Compound & Space group & System & Functional & Remark & Result \\
\hline
TiCoSi4 & R-3m & (11-20) surface, 7.2 Å film & optB86b-vdW & - & density of states within about 0.2 eV of the Fermi energy 0.668 states/eV per atom \\
Mg$_2$NiGa$_3$ intermetallic & Cmcm & (0 1 0) surface plane, 12.7-Å-thick slab & HSE12 & - & density of states within about 0.2 eV of the Fermi energy 0.296 states/eV per atom \\
Mn$_2$Ge (manganese germanide) & I4/mmm & - & DFT-PBEsol & - & density of states within about 0.2 eV of the Fermi energy 1.133 states/eV per atom; near-E$_F$ spin polarization 30.38 %; max. atomic spin moment m$_s$ 2.314 μ_B \\
CoNiSi$_2$ (cobalt nickel silicide) & P2$_1$ & - & DFT (r2SCAN) & - & density of states within about 0.2 eV of the Fermi energy 0.388 states/eV per atom \\
MnCo5Ga2 & I4/mmm & (100) surface, 10.0 Å film & DFT-PBEsol & - & density of states within about 0.2 eV of the Fermi energy 0.849 states/eV per atom; near-E$_F$ spin polarization -30.69 %; max. atomic spin moment m$_s$ 3.360 μ_B \\
BaVS3 & - & (110) film, about 11 Å thick, with Te for the outermost S & DFT-PBEsol & - & density of states within about 0.2 eV of the Fermi energy 0.602 states/eV per atom; near-E$_F$ spin polarization 71.89 %; max. atomic spin moment m$_s$ 0.507 μ_B \\
CaNiAl intermetallic & Pbcm & (0 1 0) surface plane, 3.7-Å-thick slab & hybrid DFT (HSE06) & - & density of states within about 0.2 eV of the Fermi energy 0.534 states/eV per atom \\
IrNi3B2 & - & (100) film, about 11 Å thick ({111} on the underlying cubic axes) & DFT-PBEsol & - & density of states within about 0.2 eV of the Fermi energy 0.532 states/eV per atom \\
Mg$_4$IrRh$_3$ intermetallic & R$\bar{3}$m & (10$\bar{1}$0) surface plane, 6.3-Å-thick slab & optB88-vdW & - & density of states within about 0.2 eV of the Fermi energy 0.858 states/eV per atom \\
Ni$_3$Sb$_2$As$_2$ & P2$_1$/c & (0 1 0) surface plane, 12.7-Å-thick slab & DFT (r2SCAN) & - & density of states within about 0.2 eV of the Fermi energy 0.572 states/eV per atom \\
TiTa$_2$Ge$_2$ (titanium tantalum germanide) & P4/mbm & (1 0 0) surface plane, 13.4-Å-thick slab & hybrid DFT (HSE06) & - & density of states within about 0.2 eV of the Fermi energy 0.390 states/eV per atom \\
Mg$_3$Ga intermetallic & - & (111) film, roughly 12 angstroms thick & SCAN+rVV10 & doubtful & density of states within about 0.2 eV of the Fermi energy 0.412 states/eV per atom \\
Ca$_3$AuSn$_3$Ge$_2$ (calcium gold tin germanide) & P$\bar{6}$2m & (10$\bar{1}$0) surface plane, 6.5-Å-thick slab & DFT-PBEsol & - & density of states within about 0.2 eV of the Fermi energy 0.364 states/eV per atom \\
RuPtNi$_2$Al$_4$ intermetallic & P4mm & (1 1 0) surface plane, 8.5-Å-thick slab & DFT (r2SCAN) & - & density of states within about 0.2 eV of the Fermi energy 0.371 states/eV per atom \\
Ba$_3$Zn$_2$Ge$_4$ (barium zinc germanide) & C2/m & - & hybrid DFT (HSE06) & - & density of states within about 0.2 eV of the Fermi energy 0.176 states/eV per atom \\
β-LiSn & - & (0 0 1) surface plane, 17.1-Å-thick slab & r2SCAN+SOC & - & density of states within about 0.2 eV of the Fermi energy 0.361 states/eV per atom \\